Q: What does DFT-r2SCAN give for hexagonal ordered TiTe0.5Se0.5 (P-6m2) (constrained to the Zr2TeSe lattice)?
A: The average nearest-neighbor distance is 2.797 Å and the mean Ti-site bond distance (CN = 6) is 2.846 Å.

Task: estimate the DFT-r2SCAN result for cubic Ba4 Pt1 (Pm-3m) ((001)-plane biaxial strain: +1.5%, cell clamped out of plane).
Answer: average nearest-neighbor distance 3.478 Å, d_min(Pt–first shell) 3.188 Å and maximum first-shell Pt–neighbour separation r_max 3.236 Å

Task: estimate the DFT-PBEsol result for hexagonal Cr1 Pt3 (P63/mmc) (up-up-down-down antiferromagnetic order).
Answer: average nearest-neighbor distance 2.707 Å

Q: What does DFT-r2SCAN give for cubic Ni1 Ta1 (Pm-3m) (constrained to the TaCu lattice)?
A: The average nearest-neighbor distance is 2.682 Å and the mean Ni-site bond distance (CN = 8) is 2.682 Å.

Q: What does DFT-r2SCAN give for Ca2Pd2Zn (Immm) (+3.6% shear strain between [010] and [100])?
A: The average nearest-neighbor distance is 2.734 Å, the d_min(Ca–first shell) is 3.011 Å and the maximum first-shell Ca–neighbour separation r_max is 3.737 Å.

Q: What does DFT-r2SCAN give for Ti3Rh6SnPb2 (Immm) (on the lattice of Ti3Rh6SnGe2)?
A: The average nearest-neighbor distance is 2.674 Å and the mean Pb-site bond distance (CN = 12) is 2.760 Å.

Task: estimate the DFT-r2SCAN result for tetragonal In1 La2 Ni2 (P4/mbm) ((100)-plane biaxial strain: +3.6%, cell clamped out of plane).
Answer: average nearest-neighbor distance 2.812 Å, d_min(La–first shell) 3.045 Å and maximum first-shell La–neighbour separation r_max 3.072 Å

Q: What does DFT-PBEsol give for orthorhombic Ga5 Ni1 Pd1 Sr1 (Imm2) (strained +4.5% in shear between [100] and [001])?
A: The average nearest-neighbor distance is 2.492 Å, the d_min(Ni–first shell) is 2.271 Å and the maximum first-shell Ni–neighbour separation r_max is 2.556 Å.